First-principles data

When the Re_Dy defect in Dy2O3 [Ia-3] (8a site, CN = 6 (O), d_avg = 2.28 Å) is calculated with DD-RSH-CAM (remark: spin-orbit coupling matters here, and is left out; less sure for a partly filled d or f shell; the host's gap may be too wide), the ε(+1/0) − Ev is 5.60 eV, the Ec − ε(+1/0) is 1.13 eV, the ε(0/-1) − Ev is 6.57 eV and the Ec − ε(0/-1) is 0.16 eV.
We ran dielectric-dependent range-separated hybrid r2SCAN on vanadium on Mo's site beside O on Te's site in free-standing monolayer 2H-MoTe2 (remark: such values missed their lab check) and found that its ε(0/-1) − Ev is 0.89 eV, its Ec − ε(0/-1) is 1.02 eV and its defect level ε(0/-1) with respect to the vacuum level is -4.51 eV.
We ran dielectric-dependent range-separated hybrid r2SCAN on Si replacing one Ge atom in isolated 1L puckered GeS (remark: an unsure charge correction; a charge is only barely stable; such values missed their lab check) and found that its ε(0/-2) − Ev is 3.05 eV, its Ec − ε(0/-2) is 0.41 eV and its defect level ε(0/-2) with respect to the vacuum level is -3.09 eV.
We ran DD-r2SCAN on the Ca_Al–Cu_i complex in alpha-Al2O3 [R-3c] (most stable configuration of each charge state) (remark: not checked against measurements) and found that its ε(+2/+1) − Ev is 2.05 eV, its ∂(ε(+2/+1) − E_VBM)/∂P is -9 meV/GPa and its pressure coefficient of the energy separation from the (+2/+1) level up to the CBM is 59 meV/GPa.
When the Re_Si defect in zinc-blende Si0.5Ge0.5 (ordered alloy, lowest-energy configuration for each charge state) is calculated with DFT-r2SCAN (remark: not checked against measurements), the ε(0/-1) − Ev is 0.23 eV, the ∂(ε(0/-1) − E_VBM)/∂P is -5 meV/GPa and the pressure coefficient of the energy separation from the (0/-1) level up to the CBM is -13 meV/GPa.
We ran HISS on Bi on La's site in hexagonal La2O3 [P-3m1] (net spin 0 μB at charge 0 and 1 μB at charge -1, in a metastable form at charge 0) (remark: one charge is never the lowest (negative U); this method missed its lab check) and found that its ε(0/-1) − Ev is 4.62 eV and its Ec − ε(0/-1) is 1.27 eV.
We ran DFT-HSE06 on F on O's site next to Li on Zn's site in InGaZnO4 [P2/m] (with its cations ordered, on the O site with 3 In + 1 Zn neighbours at a mean 2.12 Å, net spin 1 μB at charge +1 and 0 μB at charge 0, in a metastable form at charge +1) and found that its ε(+1/0) − Ev is 0.20 eV and its Ec − ε(+1/0) is 2.82 eV.
We ran DFT-HSE06 on the Al_Si–C_Si complex in β-Si3N4 (most stable configuration of each charge state) (remark: the pair may not be bound; its two charges lie on unlike sites or axes; not checked against measurements) and found that its ε(-1/-2) − Ev is 4.63 eV, its ∂(ε(-1/-2) − E_VBM)/∂P is 49 meV/GPa and its pressure coefficient of the energy separation from the (-1/-2) level up to the CBM is -35 meV/GPa.
We ran DD-r2SCAN on the Ca_Hf–H_i complex in monoclinic HfO2 [P21/c] (net spin moment: 1 μB for charge +2, 0 μB for charge +1) (remark: the same atoms are lower as another defect; the host itself traps this carrier about as well) and found that its ε(+2/+1) − Ev is 0.74 eV and its Ec − ε(+2/+1) is 5.84 eV.
We ran G0W0@r2SCAN + r2SCAN relaxation energies on the Pt_Zr defect in ordered Hf0.5Zr0.5O2 [Cmmm] (remark: spin-orbit coupling matters here, and is left out; less sure for a partly filled d or f shell; the host's gap may be too narrow; not converged with the cell's size; not checked against measurements) and found that its ε(+1/0) − Ev is 0.92 eV and its ε(-2/-4) − Ev is 4.00 eV.
When the Cr_B defect in cubic BAs [F-43m] (most stable configuration of each charge state) is calculated with DFT-r2SCAN (remark: not checked against measurements), the ε(+1/0) − Ev is 0.29 eV, the ∂(ε(+1/0) − E_VBM)/∂P is 1 meV/GPa and the pressure coefficient of the energy separation from the (+1/0) level up to the CBM is -8 meV/GPa.
When the N_P–V_Ga complex in GaP (most stable configuration of each charge state) is calculated with DD-r2SCAN (remark: not checked against measurements), the ε(-2/-3) − Ev is 1.12 eV, the ∂(ε(-2/-3) − E_VBM)/∂P is -6 meV/GPa and the pressure coefficient of the energy separation from the (-2/-3) level up to the CBM is -12 meV/GPa.
We ran DD-PBE0 on r2SCAN geometries on an additional silver atom in the amorphous Si3N4 matrix (lowest-energy site per supercell, averaged over supercells) (remark: not checked against measurements; a learned potential made the glass; the guest binds to a flaw of the glass in some cells; a charge between them is left out, as it didn't stay on the guest) and found that its ε(+1/-1) − Ev is 2.88 eV.
We ran G0W0@r2SCAN + r2SCAN relaxation energies on the B_O defect in zircon-type ZrSiO4 (remark: an unsure finite-size correction; the host's gap may be too narrow; not converged with the cell's size; not checked against measurements) and found that its ε(+5/+3) − Ev is 2.90 eV.
We ran r2SCAN with HSE06 band edges on the Sr_Ti defect in rhombohedral BaTiO3 (remark: the host's gap is unsure; the carriers probably lie mostly on the host's atoms) and found that its ε(0/-2) − Ev is 0.89 eV and its Ec − ε(0/-2) is 3.07 eV.
When the Br_Se defect in ordered Mg0.125Zn0.875Se [F-43m] (site 16e of an ordered alloy, neighbours 3×Zn and 1×Mg, ⟨d⟩ = 2.47 Å) is calculated with HSE06 + a hydrogenic model with r2SCAN's band mass (remark: the host's gap may be too narrow; this method missed its lab check), the ε(+1/0) − Ev is 2.47 eV and the Ec − ε(+1/0) is 0.02 eV.
We ran DFT-HSE06 on Re on Al's site in zinc-blende AlP [F-43m] (remark: spin-orbit coupling matters here, and is left out; less sure for a partly filled d or f shell) and found that its ε(+2/+1) − Ev is 0.33 eV, its Ec − ε(+2/+1) is 1.96 eV, its ε(+1/0) − Ev is 0.93 eV and its Ec − ε(+1/0) is 1.35 eV.
When Sn on Zr's site in monoclinic ZrO2 [P21/c] (net spin 0 μB at charge 0 and 1 μB at charge -1) is calculated with DFT-r2SCAN (remark: one charge is never the lowest (negative U); this method missed its lab check), the ε(0/-1) − Ev is 3.90 eV and the Ec − ε(0/-1) is 0.25 eV.
We ran r2SCAN with HSE06 band edges + a hydrogenic model with r2SCAN's band mass on Br on As's site in Ga7AlAs8 [F-43m] (an ordered alloy, on the 16e site with 4 Ga neighbours at a mean 2.46 Å) (remark: spin-orbit coupling matters here, and is left out) and found that its ε(+2/+1) − Ev is 1.46 eV, its Ec − ε(+2/+1) is 0.03 eV, its ε(+1/0) − Ev is 1.48 eV and its Ec − ε(+1/0) is 0.01 eV.
We ran DFT-HSE06 on the Ar_i defect in ordered Ga0.125Al0.875N [Cm] (atomically ordered alloy) (remark: the carriers may be the host's own; a lower state may be missing; a charge may not be stable; the host's gap may be too narrow; this method missed its lab check) and found that its ε(+2/+1) − Ev is 1.19 eV, its Ec − ε(+2/+1) is 4.04 eV, its ε(+1/0) − Ev is 1.22 eV and its Ec − ε(+1/0) is 4.01 eV.
When Ir on Pb's site in galena (PbS) [Fm-3m] is calculated with HSE06 + a hydrogenic model with r2SCAN's band mass (remark: spin-orbit coupling matters here, and is left out; less sure for a partly filled d or f shell; this method missed its lab check), the ε(+1/0) − Ev is 0.80 eV and the Ec − ε(+1/0) is 0.00 eV.
When the Os_Ga defect in β-Ga2O3 (Ga site with 6 O ligands, mean bond length 2.00 Å, net spin moment 3 μB when the charge is +2 and 2 μB when it is +1) is calculated with HISS (remark: this method missed its lab check), the ε(+2/+1) − Ev is 2.33 eV and the Ec − ε(+2/+1) is 3.06 eV.
We ran DD-r2SCAN on the As_Si–Cl_C complex in 4H-SiC (C_h plus Si_h, net spin 0 μB at charge +2, 1 μB at charge +1, metastable at charge +2) (remark: depends on the cell's size) and found that its ε(+2/+1) − Ev is 2.31 eV and its Ec − ε(+2/+1) is 1.19 eV.
We ran DFT-r2SCAN on the S_Si–Se_Si complex in Si (most stable configuration of each charge state) and found that its ε(+1/0) − Ev is 0.68 eV, its ∂(ε(+1/0) − E_VBM)/∂P is -11 meV/GPa and its pressure coefficient of the energy separation from the (+1/0) level up to the CBM is -7 meV/GPa.